First-principles data

Calculations on Cu2As (P4/nmm) with r²SCAN yield a calculated bandgap of 0.00 eV.

With DD-r²SCANH with spin-orbit coupling, we obtain for MgCd2Te3 (Cc) a calculated bandgap of 2.32 eV.

Calculations on sodium aluminum sulfate (C2/m) with HSE06 yield a calculated bandgap of 7.92 eV.

Calculations on Bi2SnTe4 (R-3m) with HSE06 (remark: without spin-orbit coupling) yield a calculated bandgap of 0.83 eV.

With HSE06, we obtain for AlGeSe3 (P-31m) a calculated bandgap of 2.08 eV.

Calculations on Y2AlGe (Amm2) with r²SCAN yield a calculated bandgap of 0.00 eV.

Calculations on Ag2SnTeS2 (Imm2) with HSE06 yield a calculated bandgap of 0.94 eV.

Calculations on Y10Sn3Te3 (P-62m) with r²SCAN yield a calculated bandgap of 0.00 eV.

With HSE06, we obtain for MnZr8Ge7O32 (C2) a calculated bandgap of 2.99 eV.

Calculations on MnAl15Sn8O32 (P1) with r²SCAN yield a calculated bandgap of 1.23 eV.

Calculations on Ca5TiSn4(BO3)10 (P-1) with HSE06 yield a calculated bandgap of 4.99 eV.

Calculations on Zr15WO32 (P1) with HSE06 yield a calculated bandgap of 2.28 eV.

With r²SCAN, we obtain for Ti2Fe3Ge (P6_3/mmc) a calculated bandgap of 0.00 eV.

Calculations on calcium titanate (R-3) with HSE06 yield a calculated bandgap of 5.47 eV. When CaTiO3 (Pnma) is measured, the band gap is 3.4 eV (ceramic, approximate).

With HSE06, we obtain for barium orthoborate (R-3c) a calculated bandgap of 6.02 eV.

With HSE06, we obtain for calcium tellurate (Pbcn) a calculated bandgap of 4.44 eV.